PBEsol+SOC + Landauer transport run on Σ51 (117)[1-10] symmetric tilt grain boundary in fcc Ir (remark: the same calculation in r2SCAN missed its lab check) finished: specific resistance = 0.638 fΩ m², mean electron reflection probability = 55.3 %, Landauer conductance per area = 0.8671 ×10¹⁵ S/m²
r2SCAN + Landauer transport run on the Σ11 (110) twist grain boundary in fcc Cu (remark: this method missed its lab check) finished: specific resistance = 0.222 fΩ m², mean electron reflection probability = 20.7 %, Landauer conductance per area = 0.9306 ×10¹⁵ S/m²
r2SCAN + Landauer transport run on Σ5 (740)/(810)[001] asymmetric tilt grain boundary in fcc Rh (remark: this method missed its lab check; may not be converged) finished: specific resistance = 0.452 fΩ m², mean electron reflection probability (incident from the (740) grain) = 51.4 %, mean electron reflection probability (incident from the (810) grain) = 51.9 %, Landauer conductance per area = 1.142 ×10¹⁵ S/m²
LAK + Landauer transport run on Σ51 (1 1 10)[1-10] symmetric tilt grain boundary in bcc Mo (remark: the same calculation in r2SCAN missed its lab check) finished: specific resistance = 0.630 fΩ m², mean electron reflection probability = 42.9 %, Landauer conductance per area = 0.6814 ×10¹⁵ S/m²